At the r²SCAN+rVV10 level, C8H12Br4 (P2_1/c, No. 14) shows a shear modulus of 5.9 GPa, a Young's modulus of 15.2 GPa, a Poisson ratio of 0.30, a density of 2.52 g/cm³, a hydrostatic bulk modulus of 12.2 GPa and a universal anisotropy index of 3.7. At the r²SCAN level, Sc6RhO12 (scandium rhodium oxide) (R-3, No. 148) shows a shear modulus of 68.1 GPa, a Young's modulus of 181 GPa, a Poisson ratio of 0.33, a density of 4.39 g/cm³, a hydrostatic bulk modulus of 174 GPa and a universal anisotropy index of 1.1.